Simulation summary

| compound | theory | result |
|---|---|---|
| bond scission of adsorbed Al(CH3)Cl2 that gives Al(CH3)Cl* and Cl* on molybdenum (111) | harmonic transition-state theory on RPBE//rev-vdW-DF2 | log10 of the forward rate constant in s⁻¹ at 200 °C 8.6; log10 of the forward rate constant in s⁻¹ at 300 °C 9.3; log10 of the forward rate constant in s⁻¹ at 400 °C 9.7; lg(k_rev/s⁻¹) at 300 °C, site-normalised, unit coverages 8.0; log₁₀ of the surface reaction probability per collision from the gas phase at 300 °C 0.0 |
| elementary step cyclo[C(CHCH)CHCHCHCH]* + O* -> cyclo[C(CHC)CHCHCHCH]* + OH* on the Ru(0001) surface | harmonic transition-state theory on RPBE//rev-vdW-DF2 | log₁₀(k1/s⁻¹), forward step, per site with θ = 1 for each adsorbed reactant, T = 200 °C -1.0; log₁₀(k1/s⁻¹), forward step, per site with θ = 1 for each adsorbed reactant, T = 300 °C 1.6; log₁₀(k1/s⁻¹), forward step, per site with θ = 1 for each adsorbed reactant, T = 400 °C 3.3; lg(k_rev/s⁻¹) at 300 °C, site-normalised, unit coverages 5.0 |